DFT results

crystal & symmetry & case & theory & remark & result \\
\hline
LiY2RuO6 & C2/m & at 5 GPa & HSE & - & cell volume per atom 10.9 Å3/atom \\
NaLi$_2$AcP$_2$ & P-3m1, no. 164 & +0.8% uniaxial strain along [0001] & r²SCAN & - & threshold energy for strong absorption (10 per micrometer) 1.815 eV; reflectance R at λ = 589 nm 32.00 %; optical constant n at 589 nm 3.439; Im(ñ) at 589 nm 0.726; optical constant n at 193 nm 1.368; Im(ñ) at 193 nm 2.443 \\
MnNi$_3$Al$_2$ & P4/mmm, no. 123 & - & GGA-PBEsol & - & density of states N(E) averaged over approximately E$_F$ ± 0.2 eV 0.540 states/eV per atom; spin polarization near the Fermi level -21.06 %; arithmetic mean of the Voigt and Reuss shear moduli 61.57 GPa; E$_{Hill}$ 165.0 GPa; c$_{11}$ 196.6 GPa; c$_{12}$ 162.0 GPa \\
Ge$_3$As$_2$Sb & C2/m, no. 12 & - & PBEsol+D3 & doubtful: it relaxed to a cell whose proportions differ from the given one's by over 8% & formation energy from the elements 0.01 eV/atom \\
Hf$_9$Ta$_2$NbO$_3$ & P-3m1, no. 164 & -2.25% uniaxial strain along [0001], other dimensions held & GGA-PBEsol & - & density of states N(E) averaged over approximately E$_F$ ± 0.4 eV 0.671 states/eV per atom; E$_{strained}$ − E$_{unstrained}$ 8.969 meV/atom; axial stress under uniaxial loading (tensile positive) -7.367 GPa \\
NaBaLaBr$_6$ & P3, no. 143 & - & HSE & doubtful: the differences between the cells may be largely numerical noise or rounding & electron effective mass m* 1.18 m₀ \\
Cs$_2$MgPb & Cmcm, no. 63 & - & MACE-MPA-0 (machine-learned potential) & without LO-TO splitting & highest Γ-point phonon frequency 246 cm-1 \\
Ta$_2$AlC MAX phase & P6$_3$/mmc, no. 194 & at 15 GPa & HSE12s+SOC & - & density of states N(E) averaged over approximately E$_F$ ± 0.2 eV 0.273 states/eV per atom \\
BeIn2SiN4 & I-42m & - & mBJ & - & calculated band gap E$_g$ 2.27 eV \\
C$_{18}$H$_{19}$F$_2$FeN$_6$O$_3$S$_2$ & Cc, no. 9 & - & rVV10 & - & ρ$_{calc}$ 1.674 g/cc; mean NN distance 1.199 Å; cell angle beta (conventional cell) 91.58 degrees; first-shell ⟨d⟩ at the F site 1.379 Å \\
InGaSe$_3$ & P6$_3$/mmc, no. 194 & - & GGA-PBEsol & - & cell volume per atom 24.7 Å3/atom \\
KAlSe2 & I4/mcm & - & r²SCAN & without LO-TO splitting & highest Γ-point phonon frequency 409 cm-1 \\
Zn$_6$NSbBi$_2$ & Fm-3m, no. 225 & - & SCAN & doubtful & density of states N(E) averaged over approximately E$_F$ ± 0.2 eV 0.433 states/eV per atom \\
SrZn$_2$PbTe$_4$ & P2/m, no. 10 & - & TASK & doubtful: the gap is so narrow that the bands may be inverted & electron effective mass m* 0.15 m₀ \\
ordered WPbS$_{2.5}$Se$_{1.5}$ & P3m1, no. 156 & on the lattice of W2Sn2S5Se3 & r2SCAN+rVV10 & doubtful: a control may not isolate what it is meant to, or may not be quite as described & density of states N(E) averaged over approximately E$_F$ ± 0.4 eV 0.506 states/eV per atom \\
Ta3CrAl2C2 & P3m1 & - & HSE & - & lowest optical phonon frequency at Γ (imaginary shown as negative) 72.57 cm-1 \\
Pd$_7$Ni & Fm-3m, no. 225 & spins alternating (001) planes & GGA-PBEsol & - & cell volume per atom 14.1 Å3/atom \\
Cu$_2$Mo$_2$O$_7$ & P-1, no. 2 & - & HSE & - & calculated direct band gap 2.244 eV; arithmetic mean of the Voigt and Reuss shear moduli 17.32 GPa; E$_{Hill}$ 47.65 GPa; VRH Poisson's ratio 0.375; longitudinal sound velocity v$_l$ (polycrystalline) 4.196 km s⁻¹; polycrystalline transverse sound velocity 1.875 km s⁻¹ \\
Hf$_8$Ru$_3$Pd & P4/mmm, no. 123 & - & BLYP & - & density of states N(E) averaged over approximately E$_F$ ± 0.4 eV 0.879 states/eV per atom \\
Cd$_3$GeO$_4$ & P1, no. 1 & - & r²SCAN & - & cell volume per atom 16.6 Å3/atom \\
KTlZn2P2 & P-3m1 & - & vdW-DF-cx & - & formation energy from the elements -0.25 eV/atom \\
Hg$_2$GeTe$_4$ & I-4, no. 82 & - & GGA-PBEsol & doubtful: the gap is so narrow that the bands may be inverted & electron effective mass m* 0.04 m₀ \\
Ag$_2$GaBiGeO$_6$ & C2, no. 5 & - & DD-RSH-CAM & - & threshold energy for strong absorption (10 per micrometer) 4.911 eV; reflectance R at λ = 589 nm 11.77 %; optical constant n at 589 nm 2.044; Im(ñ) at 589 nm 0.000; optical constant n at 193 nm 2.612; Im(ñ) at 193 nm 0.632 \\
Mn$_2$CoSn & F-43m, no. 216 & at 20 GPa & GGA-PBEsol & - & density of states N(E) averaged over approximately E$_F$ ± 0.2 eV 0.946 states/eV per atom; mean Fermi velocity ⟨v$_F$⟩ 1.089 10⁵ m/s; spin polarization near the Fermi level 95.74 %; max. atomic spin moment m$_s$ 2.578 Bohr magnetons \\
In2CoSn & F-43m & - & AM05 & doubtful: it includes the strain energy of another functional's geometry & formation energy from the elements 0.49 eV/atom \\
In$_3$NbP$_2$Cl$_2$ & Fmm2, no. 42 & - & r2SCAN+rVV10 & - & formation energy from the elements -0.46 eV/atom \\
SrCaAu2In8 & Pmm2 & - & PET-OMat-S (machine-learned potential) & - & lowest optical phonon frequency at Γ (imaginary shown as negative) 24.48 cm-1 \\
Co$_4$AgRu$_5$ & P4/mmm, no. 123 & - & GGA-PBEsol & - & cell volume per atom 12.4 Å3/atom \\
Ni8Zn & I4/mmm & - & HSE & - & density of states N(E) averaged over approximately E$_F$ ± 0.2 eV 0.221 states/eV per atom; spin polarization near the Fermi level 2.76 %; max. atomic spin moment m$_s$ 0.807 Bohr magnetons \\
NiIn$_5$ & P4/mmm, no. 123 & - & vdW-DF3-opt2 & - & density of states N(E) averaged over approximately E$_F$ ± 0.2 eV 0.542 states/eV per atom \\
Ag10Au2In3Bi & Pmmm & - & r²SCAN & - & cell volume per atom 18.9 Å3/atom \\
AuNiF$_6$ & P-3, no. 147 & - & PET-OMat-S (machine-learned potential) & - & polycrystalline transverse sound velocity 1.630 km s⁻¹; Debye temperature from elastic constants 222.7 K \\